Calculated properties

bare molybdenum(110), reaction Hf(NMe2)4 → Hf(NMe2)3* + NMe2* (Hf(NMe2)4 = tetrakis(dimethylamido)hafnium) at a full inhibitor layer of pyridine (bound by pyridine → C5H4N* + ½ H2; 4.6 per nm²), less one molecule per cell,, A = 1.54 nm² per cell; r2SCAN+rVV10; reacting Hf-N distance at the transition state 2.70 angstrom; reacting N-Mo distance at the transition state 2.20 angstrom
bare copper(111), reaction Hf(NMe2)4 → Hf(NMe2)3* + NMe2* (Hf(NMe2)4 = tetrakis(dimethylamido)hafnium) at a full inhibitor layer of diethyl sulfide (bound by Et2S → C4H9S* + ½ H2; 2.7 per nm²), less one molecule per cell,, A = 1.48 nm² per cell; r2SCAN+rVV10 (remark: an unconfirmed saddle; the inhibitors move aside, over an unknown barrier); reacting Hf-N distance at the transition state 3.05 angstrom; reacting Hf-Cu distance at the transition state 2.90 angstrom; reacting N-Cu distance at the transition state 2.02 angstrom
amorphous Si₃N₄ surface with 4.3 NH₂ nm⁻² and 4.3 NH nm⁻², reaction N-H* + HfCl4 → N-HfCl3* + HCl at a full inhibitor layer of trichloro(propyl)silane (bound by Si(nPr)Cl3 + H* → SiC3H7Cl2* + HCl; 2.6 per nm²), less one molecule per cell,, A = 1.16 nm² per cell; r2SCAN+rVV10 (remark: an unconfirmed saddle; one patch of a glass that a learned potential made; the slab has a lower form); reacting Hf-N distance at the transition state 2.07 angstrom; shorter reacting N-H distance at the transition state 2.59 angstrom; transition-state N-H distance of the reacting pairs, longer of the two 3.69 angstrom; reacting Hf-Cl distance at the transition state 4.17 angstrom; reacting H-Cl distance at the transition state 1.29 angstrom
bare tungsten(110), reaction [C5H14NSi]* + HfCp2Cl2 → Cl* + [C5H14NSi]Hf(C5H5)2Cl* (HfCp2Cl2 = dichlorobis(cyclopentadienyl)hafnium) at a full inhibitor layer of (dimethylamino)trimethylsilane (bound by SiMe3(NMe2) → SiC5H14N* + ½ H2; 2.0 per nm²), A = 1.48 nm² per cell; r2SCAN+rVV10; reacting Hf-N distance at the transition state 3.14 angstrom; reacting Hf-Cl distance at the transition state 5.45 angstrom; reacting Cl-W distance at the transition state 2.50 angstrom
pristine C54-TiSi₂(001), reaction Hf(NMe2)4 → Hf(NMe2)3* + NMe2* (Hf(NMe2)4 = tetrakis(dimethylamido)hafnium) at a full inhibitor layer of bis(dimethylamino)dimethylsilane (bound by SiMe2(NMe2)2 → SiC4H12N* + C2H6N*; 1.3 per nm²), less one molecule per cell,, A = 1.57 nm² per cell; r2SCAN+rVV10 (remark: the slab has a lower form); reacting Hf-N distance at the transition state 3.17 angstrom; reacting Hf-Si distance at the transition state 2.58 angstrom; reacting N-Si distance at the transition state 3.54 angstrom
bare Ru(0001), reaction HfCp(NMe2)3 → Hf(C5H5)(NMe2)2* + NMe2* (HfCp(NMe2)3 = (cyclopentadienyl)tris(dimethylamido)hafnium) at a full inhibitor layer of CF3COOH (bound by CF3COOH → C2O2F3* + ½ H2; 6.3 per nm²), less one molecule per cell,, 1.57 nm² cell; r2SCAN+rVV10 (remark: an unconfirmed saddle; the inhibitors move aside, over an unknown barrier); reacting Hf-N distance at the transition state 3.12 angstrom; reacting N-Ru distance at the transition state 3.84 angstrom